We ran HSE06 on the point defect Ni_i in 4H-SiC (4H polytype, charge +2, spin 1, about C3v symmetry, nucleus: C with 4 Si at 1.91 to 1.98 Å and 1 Ni at 2.09 Å, 2.09 Å from the atom with the most spin, mean of 3 alike) and found that its A(¹³C) principal value (smallest in magnitude) is 13.6 MHz, its intermediate-magnitude principal value of the ¹³C hyperfine tensor is 13.8 MHz, its largest-magnitude principal value of the ¹³C hyperfine tensor is 25.3 MHz and its core polarisation term of the ¹³C isotropic HFCC is -2.36 MHz.